intermetallic YPtAg2 (I4/mmm), (1 0 0)-oriented surface, 4.0 Å film / WC (remark: doubtful: it includes the strain energy of another functional's geometry) / surface energy: 1.58 J m⁻²
Li4CuNBr2 (Immm), (1 0 0)-oriented surface, 7.3 Å film / HISS+SOC (remark: doubtful: it includes the strain energy of another functional's geometry) / surface energy: 0.72 J m⁻²
Y2Ge3N4O3 (P-421m), (100) surface, 3.9 Å film / r²SCAN+D3(BJ) / surface energy: 2.18 J m⁻²
intermetallic Ir5Rh4 (I4/mmm), (0 0 1)-oriented surface, 7.6 Å film / MACE-MPA-0 (machine-learned potential) / surface energy: 2.65 J m⁻²